molecular N2 interstitial defect in amorphous InGaO (In/Ga = 1/2), averaged over sites lining the voids / HSE06 + transition-state theory with r2SCAN prefactors (remark: a learned potential made the glass; not checked against measurements; a lower hop is often missed; one hop doesn't show how mobile it is) / log10 of the lowest-barrier hop's rate per second (charge 0, N2 moves to another place, at 100 °C) -10.3 / log10 of the lowest-barrier hop's rate per second (charge 0, N2 moves to another place, at 250 °C) -3.7 / log10 of the lowest-barrier hop's rate per second (charge 0, N2 moves to another place, at 400 °C) 0.0
dimerized Si(100) (2×1) with a monolayer of H, one on each dimer atom, C atom (in C5HCuF6O2; bonded to O and 2 C; one of 2 alike) of the adsorbed product of the step Si-H* + Cu(hfac)2 → Si-Cu(hfac)* + Hhfac, surface concentration Γ = 0.85 nm⁻² / r2SCAN on r2SCAN+rVV10 geometries (remark: the product may have lower forms; less sure, as electrons probably drifted into a level that the hole pulls down) / Bader charge of C (with the core hole, counting its charge) -0.28 e / adsorbate's gain of Bader electrons with the core hole (which overstates the charge transfer) 0.25
reaction Ir(MeCp)(cod)* → Ir(MeCp)* + cod* on Ir(211) precovered with 7.7 O per nm², 1.82 nm² cell, cod: 1,5-cyclooctadiene / RPBE//rev-vdW-DF2 (remark: an adsorbed state may be short-lived; DFT didn't follow the whole path) / activation barrier from the adsorbed reactant 0.94 eV
decomposition of WOF4* to WF4* + O* over silicon-terminated tetragonal WSi2(112) with preadsorbed chlorine (6.4 atoms/nm²), slab area 1.24 × 10⁻¹⁴ cm² per cell / harmonic transition-state theory on RPBE//rev-vdW-DF2 (remark: the layer has a lower arrangement that the search missed; the saddle has no imaginary mode on a rigid slab; the surface itself rearranges; may include a further rebuilding of the surface; may be too fast, as any rise to the separated fragments isn't counted) / log10 of the reaction probability per collision from the gas (300 °C, if the layer doesn't block it) -33.8
polar orthorhombic (Pca21) Hf0.5Zr0.5O2 with La on 12.5% of the cation sites and Mo on 6.25% of the cation sites, stress-free, one quasi-random Hf13Zr13La4Mo2O64 cell / GGA-PBEsol (remark: not checked against measurements) / mean optical permittivity 5.48
HfO2 (space group Pca21), C on O's site, on the O site with 4 Hf neighbours at a mean 2.18 Å, net spin 0 μB at charge +4 and 1 μB at charge +3, in a metastable form at charge +4 / r²SCAN (remark: it has rearranged away from the named sites; such values missed their lab check) / emission width at 0 K (electron capture at charge +4) 0.52 eV
Si0.5Ge0.5(100)-(2×1), with one H on each dimer atom, etch step (*Ge)2(*SiH)Ge• + CF3I(g) → (*Ge)2(*SiH)GeI + CF3(g) (the dangling bond taking I from CF3I), 1.22 nm² cell / r2SCAN+rVV10 (remark: this method missed its lab check on barriers; no saddle was found; one random arrangement of the alloy; semilocal DFT tends to lower or remove radicals' barriers; the barrier from the intact adsorbed state is unknown) / activation barrier (from the start of the path) 0.00 eV / overall barrier (largest rise from any state to a later one, desorption included) 0.14 eV
gas-phase ligand-exchange reaction Ta(CH3O)5 + AlCl3 → Ta(CH3O)4Cl + Al(CH3O)Cl2 / ωB97X-D3(BJ) / Ta-Cl distance (new bond in the first product) 2.39 Å / Ta-Cl Mayer bond order (new bond in the first product) 0.93 / Hirshfeld charge on the Ta in the first product 0.82 e / Al-O distance (new bond in the second product) 1.67 Å / Al-O Mayer bond order (new bond in the second product) 1.25 / Hirshfeld charge on the Al in the second product 0.60 e
reaction Al(N(CH3)2)(iPr-amd)* → Al(iPr-amd)* + N(CH3)2* on Al/Cu-terminated η2-CuAl(001) (axes b < c < a), iPr-amd: N,N'-diisopropylacetamidinate / harmonic transition-state theory on rev-vdW-DF2 (remark: this method missed its lab check on barriers) / log10 of the forward rate constant in s⁻¹ (200 °C) 3.2 / log10 of the forward rate constant in s⁻¹ (300 °C) 5.2 / log10 of the forward rate constant in s⁻¹ (400 °C) 6.5 / log10 of the backward rate constant in s⁻¹ (300 °C, per site at unit coverages) 8.8
OH-terminated amorphous InGaZnO4 (6.9 OH nm⁻²), band of the antisymmetric Zn-O stretch of O bonded to Al and two Zn (mixed with the skeletal bend at Al bonded to two Cl and two O; one mode per cell) at the reacting site before the step O-AlCl2* + H2O → O-AlCl(OH)* + HCl (earlier: AlCl3 monomer binds at O-H and loses Cl as HCl), computational cell 1.2 nm² in area / r2SCAN+rVV10 (remark: one small patch, and a learned potential made the glass) / mean length of the stretching bonds 1.943 Å / Cartesian force constant between the bond's two atoms (along the bond) 7.4 eV/Å² / share of the named motion in the band 52 %
AlN, Al-site Na (Na_Al), charge -1, spin 1/2, about Cs symmetry, nucleus: Al with 4 N at 1.88 to 1.90 Å, 4.57 Å from the atom with the most spin, mean of 2 alike / PBEsol on HSE06 geometries / quadrupole coupling eQVzz/h of ²⁷Al -2.02 MHz / net spin on the atom (in its Voronoi cell) 0.004 electrons
Al3Ni2 (space group P-3m1, no. 164), vacancy-mediated migration of Co, substitutional on the Ni site, paired with V_Ni / RPBE on r2SCAN geometries (remark: not checked against measurements) / solute-vacancy binding energy (positive if they attract) 0.03 eV
NiSi2 (space group Fm-3m, no. 225), vacancy-mediated migration of Au, substitutional on the Si site, paired with V_Si / r²SCAN / Bader charge of Au (at the transition state) -0.41 e / magnetic moment of Au (at the transition state) 0 μB / relaxation volume (at the transition state) -3.2 Å³ / shortest Au-Ni distance (at the transition state) 2.40 Å / shortest Au-Si distance (at the transition state) 2.64 Å
wurtzite ZnO (space group P63mc), Mg on Zn's site next to Si on Zn's site, charge +2, Cs symmetry, local vibrational mode: the 6th highest of 9 found about its light atoms, mainly a stretch of O-Mg, in a phonon gap / r²SCAN (remark: further local modes may be missing) / share of the mode's kinetic energy (on the defect's Si) 0.03 / angle of the motion from the c axis (for the defect's Mg) 55 degrees
dissociation of adsorbed SiI3N(CH3)2 into adsorbed N(CH3)2 and SiI3 on the Si-terminated Mo5Si3(110) surface / RPBE//rev-vdW-DF2 (remark: the path may rise further; only an estimate, as no saddle converged) / energy of the transition state relative to the gas-phase reactant 0.41 eV
bare (110) surface of In0.5Ga0.5As, etch step *GaCl2 + HCl(g) → *GaCl2-Cl + H (on 1 As), where Cl is shared with Ga (HCl splitting its H-Cl bond; once the site has reacted with 2 HCl), simulation box with 1.46 nm² in-plane area / r2SCAN+rVV10 (remark: the alloy is an ordered stand-in; the reference surface relaxed to a lower form; the site starts with other ligands than the equation's) / change in the cell's outward dipole (with the products adsorbed, from the surface before the step) -0.02 e Å
single layer of SnS-type PbSnSSe with Sn and Se in the upper sublayer and Pb and S in the lower sublayer, initialized with a polar distortion and relaxed / HSE06 on r2SCAN+rVV10 geometries (remark: not checked against measurements) / calculated band gap 1.58 eV
β-SiC, Si-site Ru (Ru_Si), 3C polytype, charge +1, spin 1/2, about D2d symmetry, nucleus: Si with 4 C at 1.88 to 1.92 Å, 3.11 Å from the atom with the most spin, mean of 4 alike / HSE / net spin on the atom (in its Voronoi cell) 0.021 electrons / net s spin on the atom (in its PAW sphere) 0.004 electrons / net p spin on the atom (in its PAW sphere) 0.013 electrons / net d spin on the atom (in its PAW sphere) 0.002 electrons
Ru(0001)-(2×2) with 0.25 ML of O in hcp sites, surface Ru atom (bonded to 9 Ru, and to Si of the adsorbate; 1.2 Å below the adsorbate-free surface's top heavy atom) beside reacted SiMeCl3 (split into CH3ClSi (on O and Ru) and 2 × Cl (on Ru)), surface concentration Γ = 0.99 nm⁻² / r2SCAN ΔSCF on r2SCAN+rVV10 geometries (remark: its lab check passed, but had no case like this; other products may be lower) / core-level Ru 3d5/2 binding energy (from the Fermi level, calibrated to one measured line) 279.67 eV / core-level Ru 3d5/2 binding-energy shift (relative to the substrate's own line) -0.33 eV / initial-state part of the Ru 3d5/2 shift (relative to the substrate's own line) -0.42 eV / final-state (screening) part of the Ru 3d5/2 shift (relative to the substrate's own line) 0.09 eV
alpha-BeO, O-site F (F_O), charge -1, Cs symmetry, atom: the defect's F, with 3 Be as neighbours / RPBE at r2SCAN's lattice / single-atom (Einstein) wavenumber (stiffest axis, with all other atoms held) 614 cm-1
rutile GeO2 (space group P42/mnm), As on Ge's site next to a vacancy of Ge, charge -2, spin 1/2, about C1 symmetry, nucleus: Ge with 6 O at 1.87 to 1.92 Å, 1.92 Å from the atom with the most spin / PBEsol on HSE06 geometries (remark: the isotropic part lacks core polarization) / isotropic ⁷³Ge hyperfine coupling a 11.2 MHz / axial ⁷³Ge hyperfine coupling b (A∥ = a + 2b) 0.19 MHz
BaTiO3 (perovskite, 8 f.u. cell, 1 Sr in place of Ba, 1 Zr in place of Ti), 1 SQS cell, unstressed, sp. gr. R3m, apc ≤ bpc ≤ cpc / LDA (remark: the same calculation in r2SCAN+rVV10 missed its lab check; the cell is polar, so this may be a frozen ferroelectric's response) / soft-mode frequency along a 151 cm-1 / soft-mode frequency along b 151 cm-1 / soft-mode frequency along c 151 cm-1 / soft-mode share of the ionic permittivity along a 0.23 / soft-mode share of the ionic permittivity along b 0.23 / soft-mode share of the ionic permittivity along c 0.23
an extra Ir atom in organosilicate glass (SiCOH) with one methyl group to each Si, charge +2, Fermi level at mid-gap, mean over cells' lowest sites / r²SCAN (remark: not checked against measurements; the glass is a bond-switching model) / solution energy (against bulk Ir) 8.18 eV / solution energy (against a free Ir atom) 1.07 eV
aqueous cleavage of the Ge-Ge bond of Ge(OGeH3)3-GeH3 (a cluster model of germanium under its native oxide) by F⁻, extra explicit waters: 3, etchant: 1 M, mechanism: associative / ωB97M-V/C-PCM//B3LYP-D4 (remark: this method missed its lab check; rough, as its top isn't a saddle; ωB97M-V's barriers for Ge and SiGe are far above those from measured etch rates) / Gibbs energy barrier at 25 °C (largest rise from the reactants or any minimum reached first) 129.6 kJ/mol / log10 of the Eyring rate per bond in s⁻¹ (25 °C, 1 mol/L of etchant) -9.9
InN, N-site As (As_N), uncharged / GGA-PBEsol (remark: the host's gap nearly or wholly closes in this functional) / on-site force constant of As (softest direction) 13.8 eV/Å² / on-site force constant of As (intermediate direction) 13.8 eV/Å² / on-site force constant of As (stiffest direction) 13.9 eV/Å²
short-circuited Cu(001)/Hf0.5Zr0.5O2(001)/Cu(001) capacitor with the film in the ferroelectric Pca2_1 phase, ferroelectric: ordered alloy, 8 cation layers, single domain, electrodes: FCC Cu strained to the ferroelectric, interfaces: abrupt, polarization reference: cubic fluorite / self-consistent HSE06 on r2SCAN+rVV10 geometries (remark: not checked against measurements; a hybrid is unreliable in the metal) / out-of-plane electric field in the film (negative if it opposes the polarization) 1.8 MV/cm
amorphous Si2N2O with 1.7 NH2, 3.4 OH and 3.4 NH per nm², etch step (*NH)2(*O)Si(OH) + HCl(g) → (*NH)2SiCl(OH) + *OH (HCl breaking the Si-O back bond), at the Si that starts bonded to O at 1.62, O at 1.66, N at 1.70 and N at 1.73 Å, whose 1.66 Å bond breaks, 1.18 nm² cell / HSE06-D3(BJ)//r2SCAN+rVV10 (remark: its edge-sharing tetrahedra may be unusually reactive; one patch of a glass that a learned potential made; one site of one small amorphous model; the surface is metastable, as it has a lower form) / calculated gap of the thin slab with its surface states (with the products adsorbed) 5.21 eV
amorphous In-Ga mixed oxide with a molar In-to-Ga ratio of 1:5, O atom (bonded to 3 Ga; 2.72 Å from the defect) at an O vacancy holding two H (charge +2; as one H on metal and a hydroxyl; the missing O was bonded to 3 Ga; nearest metals Ga at 1.9 Å, Ga at 1.9 Å, Ga at 3.1 Å, Ga at 3.8 Å and Ga at 3.9 Å) / r²SCAN (remark: such values missed their lab check; a learned potential made the glass) / quadrupole coupling C_Q of ¹⁷O 5.95 MHz / field-gradient asymmetry η 0.46
WOCl4 + CH3SH → WO(CH3S)Cl3 + HCl protolysis transition state in the gas phase, on the singlet potential energy surface / ωB97X-D3(BJ) / W-Cl distance (breaking bond) 2.76 Å / W-Cl Mayer bond order (breaking bond) 0.44 / H-S distance (breaking bond) 1.65 Å / H-S Mayer bond order (breaking bond) 0.43 / W-S distance (forming bond) 2.50 Å / W-S Mayer bond order (forming bond) 0.76
tetragonal TiBaO3 (space group P4mm, no. 99), Ti-site Ca (Ca_Ti) / DD-RSH-CAM (remark: the perfect host is probably unstable at 0 K; a charge may not be stable) / zero phonon line (electron capture at charge -1) 3.24 eV / relaxation energy (electron capture at charge -1) 1.16 eV / mean phonon energy (electron capture at charge -1) 57 meV / lower bound on the Huang Rhys factor (electron capture at charge -1) 20.2 / classical barrier to nonradiative capture (electron capture at charge -1) 0.94 eV / emission peak if radiative (electron capture at charge -1) 2.08 eV
hexagonal La2O3 (space group P-3m1, no. 164), La-site Zn (Zn_La), charge +2, spin 3/2, about C3v symmetry, nucleus: La with 7 O at 2.30 to 2.70 Å, 2.7 Å from the atom with the most spin, mean of 3 alike / HSE (remark: a lower, rearranged state exists; the ground state is unsure) / net spin on the atom (in its Voronoi cell) 0.012 electrons / net s spin on the atom (in its PAW sphere) 0.001 electrons / net p spin on the atom (in its PAW sphere) 0.011 electrons / net d spin on the atom (in its PAW sphere) -0.003 electrons / net f spin on the atom (in its PAW sphere) 0.003 electrons
cubic Y2O3 (space group Ia-3, no. 206), pair made of Y-site Al and Y-site Hf (Al_Y–Hf_Y), charge 0, C1 symmetry, atom: the defect's Al, with 4 O as neighbours / r²SCAN / on-site force constant (stiffest axis, with all other atoms held) 23.8 eV/Å² / on-site force constant (middle axis, with all other atoms held) 20.7 eV/Å² / on-site force constant (softest axis, with all other atoms held) 13.8 eV/Å²